DFT results

| formula | system | functional | remark | Eb/n relative to isolated adatoms (positive = attractive) [eV] | energy cost of splitting off one atom as an isolated adatom [eV] | E_f/atom, referenced to the bulk metal [eV] | binding energy per atom relative to free atoms (positive = bound) [eV] | energy to split into supported clusters of 4 and 2 atoms [eV] | energy to split into supported clusters of 3 and 3 atoms [eV] |
|---|---|---|---|---|---|---|---|---|---|
| Fe6 cluster adsorbed on clean ZrN(100) | minimum-energy configuration found, non-reacted with the surface | RPBE | the same calculation in r2SCAN+rVV10 missed its lab check; its magnetic state differs between methods | 0.82 | 1.09 | 1.10 | 3.17 | 1.86 | 2.48 |